crystal	space group	system	functional	remark	result
AlInO3	No. 221	at 3 GPa	PBE	-	V/N 10.1 Å³/atom
Tl3AsSe2S	Cm	-	LDA	doubtful: the gap is so narrow that the bands may be inverted	hole effective mass (harmonic mean over directions) 0.280 m_0
AlCuTi2	No. 123	-	PET-OMAD-S (machine-learned potential)	-	G_VRH 45.88 GPa; Hill Young's modulus EH 121.1 GPa; C11 140.8 GPa; C12 81.34 GPa; C13 104.8 GPa; C33 158.0 GPa
H4Mg3O5	No. 164	-1% uniaxial strain along [1-100]	r2SCAN+rVV10	-	average electron effective mass 0.45 m_0